Simulation summary

1. Hf3NbN4 (#166), Bi(Nb) center, 1/4 substitution: r2SCAN+SOC density of electronic states g(E) within roughly 0.4 eV on either side of the Fermi level 0.309 states/eV per atom
2. ZrFeGa5 (P4/mmm), neutral Ga vacancy (12-fold site), 28-atom cell: r2SCAN+rVV10 density of electronic states g(E) within roughly 0.4 eV on either side of the Fermi level 0.402 states/eV per atom
3. Y2CuSe (R-3m): r2SCAN+SOC density of electronic states g(E) within roughly 0.4 eV on either side of the Fermi level 0.696 states/eV per atom
4. Sr2Ag4SnGe3 (#21): HSEsol density of electronic states g(E) within roughly 0.4 eV on either side of the Fermi level 0.336 states/eV per atom
5. CrAg3S4 (I-42m): PBEsol density of electronic states g(E) within roughly 0.4 eV on either side of the Fermi level 0.345 states/eV per atom, spin polarization P close to the Fermi level 67.55 %, maximum spin magnetic moment on a single atom 1.074 Bohr magnetons
6. NbSe2 (#194), Ge(Nb) center (site 1 of 2), 1/12 substitution: GFN1-xTB (tight binding) (remark: doubtful: it relaxed to a cell whose proportions differ from the given one's by over 8%) density of electronic states g(E) within roughly 0.4 eV on either side of the Fermi level 1.029 states/eV per atom
7. Ir2HgO6 (#162), neutral V(Ir) center, 27-atom supercell: r2SCAN density of electronic states g(E) within roughly 0.4 eV on either side of the Fermi level 0.598 states/eV per atom, spin polarization P close to the Fermi level -6.06 %, maximum spin magnetic moment on a single atom 0.307 Bohr magnetons
8. Zr2PdAl3 (#166), Nb(Zr) center, 1/8 substitution: optPBE-vdW density of electronic states g(E) within roughly 0.4 eV on either side of the Fermi level 0.866 states/eV per atom
9. Ba2CaYTe4 (#10), Ti(Y) center, 1/4 substitution: PBEsol density of electronic states g(E) within roughly 0.4 eV on either side of the Fermi level 0.334 states/eV per atom, spin polarization P close to the Fermi level 17.54 %, total spin magnetic moment of the cell 1.901 Bohr magnetons, maximum spin magnetic moment on a single atom 1.596 Bohr magnetons
10. WMo5N6 (#155), Sb(Mo) center (site 1 of 3), 1/20 substitution: EV93 density of electronic states g(E) within roughly 0.4 eV on either side of the Fermi level 0.531 states/eV per atom
11. La2Nb2O5S2 (#139), neutral V(S) center, 33-atom supercell: r2SCAN density of electronic states g(E) within roughly 0.4 eV on either side of the Fermi level 0.340 states/eV per atom
12. Au2Cu (P-62m), neutral N interstitial, 27-atom cell: HSE06 density of electronic states g(E) within roughly 0.4 eV on either side of the Fermi level 0.240 states/eV per atom
13. Hf3TiSe5Te3 (#156), Sb(Se) center (site 5 of 5), 20% Sb-doped: HSEsol density of electronic states g(E) within roughly 0.4 eV on either side of the Fermi level 0.211 states/eV per atom
14. δ-WN (#187), Ag(W) center, 1/18 substitution: HSE06 density of electronic states g(E) within roughly 0.4 eV on either side of the Fermi level 0.300 states/eV per atom
15. L12 Pt3In, Fe(In) center, 1/8 substitution: r2SCAN+rVV10 density of electronic states g(E) within roughly 0.4 eV on either side of the Fermi level 0.642 states/eV per atom, spin polarization P close to the Fermi level 1.26 %, maximum spin magnetic moment on a single atom 3.657 Bohr magnetons
16. Ga6NSb3As2 (#6): PBEsol density of electronic states g(E) within roughly 0.4 eV on either side of the Fermi level 0.165 states/eV per atom